First-principles data

We ran r2SCAN+rVV10 on H2O adsorbed on a full inhibitor layer of butylphosphonic acid (bound by BuPO3H2 + OH* → PC4H10O3* + H2O; 4.5 per nm²) on hydroxylated m-ZrO2(-111) with 4.5 × 10¹⁴ bridging OH/cm² (surface cell area 1.33 nm²) (remark: the reference surface relaxed to a lower form) and found that its change in the surface-normal dipole moment per cell on adsorption, positive if its positive end is on the vacuum side is -0.18 e Å, its zero-point energy correction to the adsorption energy is 0.07 eV and its harmonic adsorption entropy at 250 °C and 1 bar is -122 J/(mol K).

When H2 adsorbed on amorphous Al2O3 surface of 7.2 OH/nm² carrying the O-MoOCl3* product of the MoOCl4 step O-H* + MoOCl4 → O-MoOCl3* + HCl (surface cell area 1.11 nm²) is calculated with r2SCAN+rVV10 (remark: one patch of a glass that a learned potential made; the slab has a lower form), the change in the surface-normal dipole moment per cell on adsorption, positive if its positive end is on the vacuum side is 0.04 e Å, the zero-point energy correction to the adsorption energy is 0.08 eV and the harmonic adsorption entropy at 250 °C and 1 bar is -89 J/(mol K).

When TiCl4 adsorbed on Ru(0001) surface covered by disordered RuO2 with 3.8 OH/nm² (Ru native-oxide model) (surface cell area 1.57 nm²) is calculated with r2SCAN+rVV10 (remark: one patch of a glass that a learned potential made; the reference surface relaxed to a lower form), the change in the surface-normal dipole moment per cell on adsorption, positive if its positive end is on the vacuum side is -0.62 e Å, the work function change ΔΦ on adsorption is 0.71 eV, the zero-point energy correction to the adsorption energy is 0.01 eV and the harmonic adsorption entropy at 250 °C and 1 bar is -176 J/(mol K).

We ran r2SCAN+rVV10 on 1,2-ethanedithiol adsorbed on bare (0001) face of ruthenium (surface cell area 1.01 nm²) and found that its change in the surface-normal dipole moment per cell on adsorption, positive if its positive end is on the vacuum side is 0.94 e Å, its work function change ΔΦ on adsorption is -1.70 eV, its zero-point energy correction to the adsorption energy is 0.04 eV and its harmonic adsorption entropy at 250 °C and 1 bar is -211 J/(mol K).